We ran PBEsol on orthorhombic CaNiCu in Imma, #74 (remark: without LO-TO splitting) and found that its highest Γ-point phonon frequency is 235 cm^-1.